Computed values

We ran r2SCAN on the (11-20) surface plane of CaHPZn (space group P63mc) (film 4.0 angstroms in thickness) and found that its electron affinity is 2.36 eV.
We ran PBEsol on the (110) surface plane of FePt2Zn (space group P4/mmm) (film 3.9 angstroms in thickness) and found that its mean distance to the nearest neighbour is 2.561 Å, its distance between the film's outermost nuclei is 2.282 Å and its shortest distance between two atoms is 2.539 Å.
We ran LDA on Ge2SeTe (space group R3m) and found that its mean electron effective mass is 0.32 m_e.
When Cu substituting for Ru in RuN2 (space group Pnnm) (1 in 8) is calculated with LDA, the density of states within about 0.4 eV of the Fermi level is 0.489 states/eV per atom.